Calculations on Rh2NiSb (Pmmn) with DFT (r2SCAN) yield a nearest neighbours (Rh–Ni) of 2.65 Å and a nearest neighbours (Rh–Sb) of 2.68 Å. Calculations on CoMn2Ti2S8 (C2/m) with DFT (r2SCAN) yield a magnetisation of 0.46 T and a spin polarisation at Fermi level of 100 %. Calculations on PaIBr3 (C2/m) with r2SCAN+rVV10 shifted to the HSE06 gap yield a refractive index at long wavelengths of 1.91, an electronic permittivity of 3.63, a refractive index at 589 nm of 1.95, a birefringence at long wavelengths of 0.099, a birefringence at 589 nm of 0.111 and an onset of direct absorption at 1 per μm of 3.11 eV. With DFT (r2SCAN), we obtain for Y2RuSi2 (C2/m) a volume of 19.8 Å³/atom. With DFT (r2SCAN), we obtain for ReTc2Se4 (P1) a states at the Fermi level of 0.20 per eV per atom. With r2SCAN+rVV10, we obtain for RbBeCrTe3 (Cmcm) an electrons per atom (filled shells, Rb 4p) of 6.0, a band centre from the Fermi level (filled shells, Rb 4p) of -11.73 eV, an electrons per atom (filled shells, Cr 3d) of 4.8, a band centre from the Fermi level (filled shells, Cr 3d) of -2.14 eV, an electrons per atom (filled shells, Te 5s) of 1.7 and a band centre from the Fermi level (filled shells, Te 5s) of -11.01 eV. With DFT (r2SCAN), we obtain for YbO2 (C2/m) a volume of 12.2 Å³/atom. With DFT (r2SCAN), we obtain for CaO (P63/mmc) a nearest neighbours (Ca–O) of 2.39 Å. Calculations on Na2ScPuTe4 (P2/m) with r2SCAN+rVV10 yield an electron density of states mass of 11 m_e, an effective density of conduction states at 300 K of 9.3e+20 per cm³, a distance to the next conduction band of its spin of 0.00 eV, a hole mass of 0.51 m_e, a hole density of states mass of 0.70 m_e and an effective density of valence states at 300 K of 1.5e+19 per cm³. Calculations on ZnCoF6 (P-31c) with r2SCAN+U yield an electrons per atom (filled shells, Zn 3d) of 9.9, a band centre from the valence band top (filled shells, Zn 3d) of -2.84 eV, an electrons per atom (filled shells, Co 3d) of 6.7, a band centre from the valence band top (filled shells, Co 3d) of -3.54 eV, an electrons per atom (filled shells, F 2p) of 5.6 and a band centre from the valence band top (filled shells, F 2p) of -2.35 eV. With r2SCAN+U, we obtain for KSrUCl6 (P-31c) a mean Bader charge (K) of 0.89 e, a mean Bader charge (Sr) of 1.64 e, a mean Bader charge (U) of 2.14 e and a mean Bader charge (Cl) of -0.78 e. Calculations on RbSrCo2Br8 (P-1) with r2SCAN+U+rVV10 shifted to the HSE06 gap yield a refractive index at long wavelengths of 2.05, an electronic permittivity of 4.20, a refractive index at 589 nm of 1.84, a birefringence at long wavelengths of 0.373, a birefringence at 589 nm of 0.508 and an onset of direct absorption at 1 per μm of 0.99 eV. With DFT (r2SCAN), we obtain for W3MoFe8 (P3m1) an elastic constant (C11) of 385 GPa, an elastic constant (C12) of 141 GPa, an elastic constant (C13) of 133 GPa, an elastic constant (C33) of 394 GPa, an elastic constant (C44) of 106 GPa and an elastic constant (C14) of -0.9 GPa. Calculations on Y2ScAgN (P4/mmm) with DFT (r2SCAN) yield a mean Bader basin volume (Y) of 16.8 Å³, a mean Bader basin volume (Sc) of 13.5 Å³, a mean Bader basin volume (Ag) of 39.3 Å³ and a mean Bader basin volume (N) of 15.5 Å³. With DFT (r2SCAN), we obtain for Nb5Mo3 (P4/mmm) an electrons per atom (filled shells, Nb 4d) of 4.2, a band centre from the Fermi level (filled shells, Nb 4d) of -1.92 eV, an electrons per atom (filled shells, Mo 4d) of 5.3 and a band centre from the Fermi level (filled shells, Mo 4d) of -1.94 eV. Calculations on LaAg6Sn6 (Immm) with DFT (r2SCAN) yield a states at Fermi level with spin-orbit coupling of 0.33 per eV per atom.